Simulation summary

Within ωB97M-V//r2SCAN+rVV10, W(CO)₆ adsorbate on a clean GaN(10-10) substrate (coverage 1.01 per nm², reacted: split into WC6O5 (on Ga and N) and O (on Ga), 1 C-O bond opened) (remark: not checked against measurements; other products may be lower) is found to have a reactive adsorption energy E_ads vs. gas-phase adsorbate (more negative = stronger binding) of -4.32 eV.